DFT results

PBEsol run on Sn_3 cluster on the clean wurtzite ZnO(10-10) surface, without surface reaction (remark: the same calculation in r2SCAN+rVV10 missed its lab check) finished: energy of the heaped or upright form less the flat-lying form = 1.44 eV
r2SCAN run on low-density amorphous InGaZnO4 (4.75 g/cm³), O atom (bonded to 1 Ga and 2 Zn; 3.96 Å from the defect) at an O vacancy with one H 4.1 Å away (charge +1; as H on metal; the missing O was bonded to 2 Ga and 1 Zn; the metals nearest to the vacant site are Zn at 2.0 Å, Ga at 2.5 Å, Ga at 3.3 Å, In at 3.6 Å and In at 3.7 Å) (remark: not checked against measurements; a learned potential made the glass; includes a lasting rearrangement of the glass; without the cell's charged background, about 0.2 eV higher per unit of positive charge; with the core hole its sign may differ) finished: initial-state O 1s binding-energy shift (relative to its element's mean in the defect-free film) = 0.08 eV, initial-state O 1s binding-energy shift (relative to the same atom without the defect) = -0.14 eV
HSE06 on r2SCAN geometries run on amorphous In-Ga-Zn-O (In:Ga:Zn = 2:1:3), In atom (bonded to 6 O; 3.73 Å from the defect) at interstitial H (charge -1; as H on metal; nearest metals Zn at 1.9 Å, In at 1.9 Å, Zn at 2.1 Å, Zn at 2.2 Å and In at 3.4 Å) (remark: such values missed their lab check, which had only other elements; a learned potential made the glass; usually not the lowest form at this charge; includes a lasting rearrangement of the glass) finished: quadrupole coupling C_Q of ¹¹⁵In = 226 MHz
optB86b-vdW on r2SCAN geometries run on Mo [Im-3m], dissolved Ca (remark: the same calculation in r2SCAN missed its lab check on differences between solutes) finished: equilibrium activation energy of diffusion by vacancies, from its most stable site = 3.86 eV